1. monoclinic KHF (space group C2/m, monoclinic): GGA-PBEsol (remark: without LO-TO splitting) ω$_{max}$(Γ) 3994 cm⁻¹
2. monoclinic AgCoTe$_{4}$ (space group P2/m, monoclinic), at a pressure of 0.5 GPa: HISS (remark: without LO-TO splitting) ω$_{max}$(Γ) 264 cm⁻¹